First-principles data

1. YLuSc2O6 (space group R3), neutral Lu vacancy, 40-atom cell, from the pure elements: DFT (PBEsol) defect formation energy 13.37 eV
2. Hf5ZrVN7 (space group R3m), nitrogen-site oxygen (site 6 of 7), with 4.76% oxygen: DFT (r2SCAN) density of states within about 0.4 eV of the Fermi level 0.358 states/eV per atom, spin polarisation near the Fermi level 21.53 %, net spin moment of the cell 6.12 μB, largest spin moment on one atom 1.819 μB
3. NbRhPt3 (space group Cmcm), (001) surface, 7.7 Å film: hybrid DFT (HSE06) work function 4.93 eV
4. Co2Fe3Ni3 (space group P4mm): PBEsol+DMFT largest lasting moment of a d shell in the paramagnet 2.184 μB, largest instantaneous moment of a d shell 2.566 μB
5. RuCo2Cu (space group P4/mmm), neutral ruthenium vacancy, 32-atom supercell, referenced to the pure elements: DFT (PBEsol) defect formation energy 1.22 eV
6. BaMnAs2O8 (space group C2/m), neutral As vacancy, 36-atom cell, from the pure elements: r2SCAN+rVV10 (remark: not the ground state; doubtful: it includes the strain energy of another functional's geometry) defect formation energy 8.48 eV
7. Y2CI2 (space group P-3m1), 2D sheet, 2 ML: HSE06+D3 electron affinity 4.43 eV
8. Ba2Pd6SiAs (space group R-3m), neutral barium vacancy, 30-atom supercell, referenced to the pure elements: PET-OMat-S (machine-learned potential) defect formation energy 3.37 eV
9. Sn3Ge2Si (space group I-4m2): DFT (PBEsol) (remark: without LO-TO splitting) top optical phonon 328 cm-1
10. zinc blende GaP (space group F-43m), gallium-site vanadium, 1/27 substitution: r2SCAN+rVV10 substitution energy 0.69 eV
11. Hf3TiSe8 (space group P-3m1): rVV10 density of states within about 0.4 eV of the Fermi level 0.209 states/eV per atom
12. (001)-oriented K2NiF4-type Ca2SiO4 surface, 11.6 Å thick: DFT (PBEsol) surface energy 0.84 J/m2
13. La3CrAl3Ge2 (space group P31m): DFT (PBEsol) density of states within about 0.4 eV of the Fermi level 0.426 states/eV per atom, spin polarisation near the Fermi level -7.43 %, largest spin moment on one atom 2.741 μB
14. Mg4Hf4Cu3AgIn4 (space group P-43m): PET-OMAD-S (machine-learned potential) energy of formation -0.05 eV/atom
15. BaMgBiH (space group P4/nmm): DFT (PBEsol) mean electron mass 0.31 m_e
16. MnCoNiSe3, selenium-site phosphorus (next to 2 Mn and 3 Ni) in a sheet, 1/18 substitution: DFT (PBEsol) (remark: doubtful) work function 4.69 eV
17. V2Pt9Au (space group P4/mmm), Co substituting for Pt (site 4 of 4), 1 in 18: DFT (r2SCAN) (remark: doubtful) lattice constant a 3.901 Å, lattice constant c 11.81 Å, mean distance from the doped site to its 12 nearest neighbours 2.743 Å, change in volume per atom -0.816 %
18. Ag2BrI (space group P6_3mc), 2D sheet, 1L: r2SCAN+D3(BJ) cleavage energy 0.24 J/m2
19. (100)-oriented PdAuAgIn surface (space group I-4m2), 8.3 Å thick: optPBE-vdW (remark: doubtful: it includes the strain energy of another functional's geometry) surface energy 0.94 J/m2
20. Nb4VN5 (space group P-6m2), O substituting for N (site 2 of 3), 1 in 20: HSE03 density of states within about 0.4 eV of the Fermi level 0.076 states/eV per atom
21. HfO2 (space group C2/m), (110) surface, 8.9 Å film: MACE-MPA-0+D3(BJ) (machine-learned potential) surface energy 0.99 J/m2
22. Mg3Hf2TaN6 (space group C2/m), neutral oxygen in an interstitial position, 36-atom supercell, referenced to the pure elements: r2SCAN+rVV10 (remark: doubtful: it includes the strain energy of another functional's geometry) defect formation energy -0.38 eV
23. Zr6C3N (space group C2): DFT (r2SCAN) density 6.404 g/cm³, mean distance to the nearest neighbour 2.275 Å, lattice constant a 5.722 Å, lattice constant b 10.00 Å, lattice constant c 5.720 Å, β of the conventional cell 108.9 °
24. Sr6Sn2O (space group P2_1/c), neutral oxygen vacancy, calculated in a cell of 36 atoms: DFT (r2SCAN) net spin moment of the cell 0.000 μB, largest spin moment on one atom 0.000 μB
25. BaMnPtO6 (space group P312): DFT (PBEsol) net moment 0.11 μB/atom
26. Al2TeSe, 2D sheet: HSE06@PBE electron affinity 3.09 eV
27. (10-11)-oriented IrPd2Sn4 surface (space group R-3m), 10.8 Å thick: hybrid DFT (HSE06) computed band gap 0.00 eV
28. Sc4InSnC2 (space group P-6m2), La substituting for Sc (site 1 of 2), 1 in 16: DFT (LDA) (remark: doubtful: it includes the strain energy of another functional's geometry) substitution energy 2.02 eV
29. U2O2Cl5 (space group Cmmm): HSE06+SOC largest spin moment on one atom 1.311 μB, largest orbital moment on one atom, in size 3.231 μB
30. La4AgZn2Al (space group R-3m), aluminum-site gallium, 1/4 substitution: hybrid DFT (HSE06) density of states within about 0.4 eV of the Fermi level 0.778 states/eV per atom
31. Rh3Sn4 (space group R-3m), (10-11) surface, 10.5 Å film: SevenNet-l3i5 (machine-learned potential) surface energy 0.63 J/m2
32. CsKMgPb (space group Pm), lead-site gallium, 1/12 substitution: SevenNet-l3i5 (machine-learned potential) substitution energy 0.75 eV